First-principles data

r2SCAN meta-GGA predicts that P on Si's site with added H near the interface of SiO2 on Si(001) (model 3) (0.3 Å into the Si from interface 1) (remark: one site in one model; the passivant doesn't stay bonded at the defect; not checked against measurements) has a binding energy (positive if bound) relative to interstitial H 8.3 Å into the Si (Fermi level at the VBM of Si) of 1.89 eV, a binding energy (positive if bound) relative to interstitial H 8.3 Å into the Si (Fermi level at mid-gap of Si) of 2.65 eV and a binding energy (positive if bound) relative to interstitial H 8.3 Å into the Si (Fermi level at the CBM of Si) of 2.97 eV.